Simulation summary

B8 AlAs(10-11) by r2SCAN+rVV10 => γ$_{surf}$ 0.68 J m-2
Ta$_2$HgO$_6$(100) in Pbcn, orthorhombic by r2SCAN+rVV10 => γ$_{surf}$ 1.16 J m-2
AgSn4Se8 in R-3m, (01-15) surface by RPBE => γ$_{surf}$ 0.12 J m-2
Bi4GeSe7 in P-3m1, (0001) surface by r2SCAN+rVV10 => γ$_{surf}$ 0.15 J m-2
Cu4Au3Zn in P4/mmm, (112) surface by r2SCAN meta-GGA => γ$_{surf}$ 1.14 J m-2
Fe$_2$TlNa$_3$O$_6$(10-1) in C2/m, monoclinic by r2SCAN+U => γ$_{surf}$ 0.61 J m-2
Al$_4$Zr$_5$(11-22) in P6$_3$/mcm, hexagonal by r2SCAN meta-GGA => γ$_{surf}$ 1.74 J m-2
BeCdTe$_2$(110) in Pna2$_1$, orthorhombic by r2SCAN+rVV10 => γ$_{surf}$ 0.42 J m-2
Ni$_5$Fe(310) in C2/m, monoclinic by r2SCAN meta-GGA => γ$_{surf}$ 2.16 J m-2
W$_8$Cu$_3$Bi$_4$TlO$_{32}$(013) in P-1, triclinic by r2SCAN meta-GGA => γ$_{surf}$ 0.41 J m-2
Ti3Zn3C in Fd-3m, (110) surface by r2SCAN meta-GGA => γ$_{surf}$ 2.16 J m-2
Sn$_{15}$TiS$_{32}$(10-11) in R-3m, rhombohedral by r2SCAN meta-GGA => γ$_{surf}$ 0.40 J m-2
SrPtSn in Pnma, (101) surface by r2SCAN meta-GGA => γ$_{surf}$ 0.64 J m-2
SrZnBi2 in I4/mmm, (101) surface by GGA-PBEsol => γ$_{surf}$ 0.50 J m-2
NbNpBa$_2$O$_6$(31-1) in C2/m, monoclinic by r2SCAN meta-GGA => γ$_{surf}$ 0.88 J m-2
GdCa$_2$O$_3$(0001) in P-3m1, trigonal by r2SCAN+rVV10 => γ$_{surf}$ 1.28 J m-2
Ag$_3$Sb$_4$Te$_8$(10-1) in P2/m, monoclinic by r2SCAN+rVV10 (remark: perhaps lowered by a distortion) => γ$_{surf}$ 0.14 J m-2
Ga4SnSb2Te in I-42m, (102) surface by r2SCAN meta-GGA => γ$_{surf}$ 0.55 J m-2
Ba6Au3Sb in P21/m, (100) surface by r2SCAN meta-GGA => γ$_{surf}$ 0.39 J m-2
GaZr$_4$C$_3$(0001) in P6$_3$/mmc, hexagonal by GGA-PBEsol => γ$_{surf}$ 1.98 J m-2
Rb$_3$PS$_4$(001) in Pnma, orthorhombic by r2SCAN+rVV10 => γ$_{surf}$ 0.32 J m-2
Ga$_4$CdSb$_4$Se(11-23) in R3m, rhombohedral by r2SCAN+rVV10 => γ$_{surf}$ 0.76 J m-2
LaGe in Cmcm, (150) surface by r2SCAN meta-GGA => γ$_{surf}$ 0.95 J m-2
VTlO$_3$(130) in Pbcm, orthorhombic by r2SCAN+rVV10 => γ$_{surf}$ 0.41 J m-2
Cd$_4$Te$_2$SeS(103) in I-42m, tetragonal by r2SCAN+rVV10 => γ$_{surf}$ 0.55 J m-2
In$_5$As$_3$S$_3$(100) in Pmm2, orthorhombic by r2SCAN meta-GGA => γ$_{surf}$ 0.49 J m-2
ZnLa$_2$O$_4$(101) in Pnma, orthorhombic by r2SCAN+D4 => γ$_{surf}$ 0.80 J m-2
Ir$_4$Fe$_5$(100) in I4/mmm, tetragonal by r2SCAN meta-GGA => γ$_{surf}$ 2.39 J m-2
D8m Cr$_5$Si$_3$(110), spin-unpolarized by r2SCAN meta-GGA => γ$_{surf}$ 2.47 J m-2
InY$_2$(101) in Pnma, orthorhombic by r2SCAN meta-GGA => γ$_{surf}$ 1.04 J m-2
Ga$_2$CuPd$_6$(301) in P4$_2$/mnm, tetragonal by r2SCAN meta-GGA => γ$_{surf}$ 1.42 J m-2
Sr9Pb3O2 in P-3m1, (01-11) surface by r2SCAN meta-GGA (remark: perhaps lowered by a distortion) => γ$_{surf}$ 0.62 J m-2